Simulation summary

1. Al(dmap)Cl2 adsorbed on Al/Cu-terminated η2-CuAl(001) (axes b < c < a), dmap: 1-dimethylamino-2-propoxide: optB88-vdW//rev-vdW-DF2 (remark: the same calculation in rev-vdW-DF2 missed its lab check) adsorption energy (negative if bound) -2.11 eV, formation energy (against Al(s), CH4(g), H2O(g), NH3(g), HCl(g) and H2(g)) -1.98 eV
2. H2 adsorbed on Ru(0001) precovered with 3.1 Me-amd per nm², 1.59 nm² cell, Me-amd: N,N'-dimethylacetamidinate: RPBE//rev-vdW-DF2 (remark: the same calculation in rev-vdW-DF2 missed its lab check on clean surfaces; an adsorbed state may be short-lived) adsorption energy (negative if bound) 0.04 eV